Computed values

Q: What does HSE06 hybrid DFT give for a neutral H interstitial in Au14ZnIn (P4/mmm) (32-atom cell)?
A: The DOS within ~0.4 eV of EF is 0.244 states/eV per atom.

Q: What does SOGGA give for Zr substituting for Y in YSc2AlC (P4/mmm) (1 in 8) (remark: doubtful: the average over energy may be far from the value at the Fermi level itself, and can even change the other way)?
A: The DOS within ~0.4 eV of EF is 0.376 states/eV per atom.

Q: What does DFT (PBEsol) give for the neutral Zr vacancy (V_Zr) in Sc₂HfZr₄Ti (P4/mmm, No. 123) (32-atom host supercell)?
A: The DOS within ~0.4 eV of EF is 1.429 states/eV per atom.

Task: estimate the DFT (PBEsol) result for Sb substituting for Sn (Sb_Sn) in SrCaNi₄Sn₂ (P6̄m2, No. 187) (1/8 substitution).
Answer: DOS within ~0.4 eV of EF 0.640 states/eV per atom

Q: What does HISS give for a neutral P antisite on the As site (P_As) (site 2 of 3) in Ta₃Nb₅As₃P₅ (Cm, No. 8) (32-atom host supercell)?
A: The DOS within ~0.4 eV of EF is 0.127 states/eV per atom.

Task: estimate the OFR2 result for TiMo₃Se₇Te (P1, No. 1).
Answer: DOS within ~0.4 eV of EF 0.398 states/eV per atom

Task: estimate the SOGGA result for In substituting for Ga (next to 1 N) in Ga7AlN5As3 (P3m1) (1 in 14).
Answer: DOS within ~0.4 eV of EF 0.102 states/eV per atom

Q: What does r2SCAN meta-GGA give for the neutral Mg vacancy (V_Mg) (site 3 of 3) in Mg₅HfAu₆ (P1̄, No. 2) (24-atom host supercell)?
A: The DOS within ~0.4 eV of EF is 0.368 states/eV per atom.

Q: What does AM05 give for a neutral Ti antisite on the Ga site (Ti_Ga) in HfTiZnGa (I4̄m2, No. 119) (32-atom host supercell)?
A: The DOS within ~0.4 eV of EF is 0.863 states/eV per atom.

Q: What does AM05 give for the neutral Cu vacancy (V_Cu) in Co₃CuAl₂ (P4mm, No. 99) (24-atom host supercell)?
A: The DOS within ~0.4 eV of EF is 0.948 states/eV per atom, the spin polarization ratio near the Fermi energy is -21.34 %, the net spin magnetic moment per cell is 8.932 μ_B and the largest local magnetic moment (spin contribution) is 1.334 μ_B.

Q: What does DFT-LDA give for the neutral Co vacancy (V_Co) (6-fold site) in Co₅NiSe₈ (I4̄m2, No. 119) (28-atom host supercell)?
A: The DOS within ~0.4 eV of EF is 0.680 states/eV per atom.

Q: What does TM give for N substituting for C (N_C) in discandium carbide (Sc₂C) (P3̄m1, No. 164) (1/9 substitution)?
A: The DOS within ~0.4 eV of EF is 0.809 states/eV per atom.

Task: estimate the r2SCAN meta-GGA result for Cr3N (P312).
Answer: DOS within ~0.4 eV of EF 0.942 states/eV per atom

Q: What does SCAN+rVV10 give for Ca₂Au₂PSb (P3m1, No. 156) (remark: doubtful)?
A: The DOS within ~0.4 eV of EF is 0.233 states/eV per atom.

Q: What does HSE06 hybrid DFT give for a neutral In vacancy in CaIn2Bi (P4/mmm) (32-atom cell)?
A: The DOS within ~0.4 eV of EF is 0.387 states/eV per atom.

Task: estimate the r2SCAN+SOC result for the neutral Zn vacancy (V_Zn) (14-fold site) in Ru₄Zn₂SnGe (P4/mmm, No. 123) (32-atom host supercell).
Answer: DOS within ~0.4 eV of EF 0.968 states/eV per atom

Task: estimate the SCAN result for Au₇AgGa₂Sb₂ (I4/mmm, No. 139).
Answer: DOS within ~0.4 eV of EF 0.373 states/eV per atom

Q: What does DFT (PBEsol) give for a neutral native Cd interstitial (Cdᵢ) in TlCdSb (Pnma, No. 62) (24-atom host supercell)?
A: The DOS within ~0.4 eV of EF is 0.267 states/eV per atom.

Q: What does DFT (PBEsol) give for Au substituting for Cu (Au_Cu) (site 2 of 3) in AgCu₇ (Fmmm, No. 69) (1/28 substitution)?
A: The DOS within ~0.4 eV of EF is 0.296 states/eV per atom.

Task: estimate the r2SCAN meta-GGA result for a neutral Sr-on-Pt antisite (4-fold site) in Sr2Pt4Si3 (C2) (36-atom cell) (remark: doubtful: the cells may differ in a second way, such as a distortion that only some of them made, so their differences needn't come from the stated change).
Answer: DOS within ~0.4 eV of EF 0.428 states/eV per atom

Task: estimate the HSE06 hybrid DFT result for Mg₄Pt₂GaSi (P6̄m2, No. 187).
Answer: DOS within ~0.4 eV of EF 0.152 states/eV per atom

Q: What does MS0 give for Hf substituting for Nb (Hf_Nb) (site 3 of 4) in Ta₂Nb₄As₃P₃ (P1, No. 1) (1/16 substitution)?
A: The DOS within ~0.4 eV of EF is 0.288 states/eV per atom.

Q: What does r2SCAN+rVV10 give for Al on the Bi site (site 2 of 2) in Bi3Se4 (R-3m) (1 out of 12)?
A: The DOS within ~0.4 eV of EF is 0.409 states/eV per atom.

Q: What does r2SCAN+SOC give for La3Ag4Sn2Ge2 (C2/m)?
A: The DOS within ~0.4 eV of EF is 0.280 states/eV per atom.

Task: estimate the rVV10 result for Fe substituting for Ta (Fe_Ta) in 2H-tantalum diselenide (1/8 substitution).
Answer: DOS within ~0.4 eV of EF 0.504 states/eV per atom, spin polarization ratio near the Fermi energy -0.54 %, net spin magnetic moment per cell 0.702 μ_B and largest local magnetic moment (spin contribution) 0.147 μ_B

Q: What does DFT (PBEsol) give for PtPd₂Ge₄ (R3̄m, No. 166)?
A: The DOS within ~0.4 eV of EF is 0.345 states/eV per atom.

Q: What does MGGAC give for In₄NP₂As (Pmm2, No. 25)?
A: The DOS within ~0.4 eV of EF is 0.031 states/eV per atom.

Task: estimate the r2SCAN+SOC result for Sr₂Au₃Al₆ (P6̄2m, No. 189).
Answer: DOS within ~0.4 eV of EF 0.399 states/eV per atom

Task: estimate the r2SCAN meta-GGA result for a neutral Br vacancy in K2OsBr6 (Fm-3m) (36-atom cell) (remark: doubtful: the average over energy may be far from the value at the Fermi level itself, and can even change the other way).
Answer: DOS within ~0.4 eV of EF 0.359 states/eV per atom

Q: What does DFT (PBEsol) give for BaCuS₂ (P4/mmm, No. 123)?
A: The DOS within ~0.4 eV of EF is 0.334 states/eV per atom, the G_Hill is 28.43 GPa, the Hill Young's modulus EH is 73.68 GPa, the elastic constant C11 is 131.5 GPa, the elastic constant C12 is 55.53 GPa and the elastic constant C13 is 24.98 GPa.

Task: estimate the r2SCAN meta-GGA result for a neutral Ga-on-Ge antisite in CaRh3GaGe (P-6m2) (36-atom cell).
Answer: DOS within ~0.4 eV of EF 0.456 states/eV per atom

Q: What does AM05+U give for Nb substituting for V in Mg2VO4 (Fd-3m) (1 in 4)?
A: The DOS within ~0.4 eV of EF is 0.269 states/eV per atom, the spin polarization ratio near the Fermi energy is 100 %, the net spin magnetic moment per cell is 4 μ_B and the largest local magnetic moment (spin contribution) is 1.404 μ_B.